DFT results

amorphous SiO$_{2}$ with 4.1×10¹⁴ OH/cm², reaction [C6H6N]* + MoO2Cl2 → Cl* + [C6H6N]MoO2Cl at a full inhibitor layer of aniline (bound by aniline + OH* → C6H6N* + H2O; 3.4 per nm²), less one molecule per cell,, surface cell area 1.45 nm², p = 10 Pa by transition-state theory on HSE06-D3(BJ)//r²SCAN+rVV10 (remark: not checked against measurements; one patch of a glass that a learned potential made; the slab has a lower form; with estimated vibrations) -> log10 of the rate constant from the adsorbed state in s⁻¹ at 400 °C 0.9